triclinic AgAuCF₆ (P-1) was studied in r2SCAN+rVV10, where its crystallographic density D_x equals 5.81 g/cm3, its E_hull (compound itself excluded from the hull) equals 54 meV per atom, its cohesive energy (E_coh) equals 3.76 eV atom⁻¹ and its D(E_F) equals 0.09 per eV per atom.
Within r2SCAN meta-GGA, cubic Mn₈Co₁₆Si₇As (Fm-3m) is found to have a crystallographic density D_x of 7.81 g/cm3, an E_hull (compound itself excluded from the hull) of 5 meV per atom, a cohesive energy (E_coh) of 4.74 eV atom⁻¹ and a D(E_F) of 0.25 per eV per atom.
Within r2SCAN meta-GGA, tetragonal Cu₃AsO₄ (I-42m) is found to have a crystallographic density D_x of 5.72 g/cm3, an E_hull (compound itself excluded from the hull) of 158 meV per atom and a cohesive energy (E_coh) of 3.94 eV atom⁻¹.
Within r2SCAN meta-GGA, cubic Ta₁₅CrC₁₆ (Im-3m) is found to have a crystallographic density D_x of 13.93 g/cm3, an E_hull (compound itself excluded from the hull) of 7 meV per atom, a cohesive energy (E_coh) of 8.28 eV atom⁻¹ and a D(E_F) of 0.32 per eV per atom.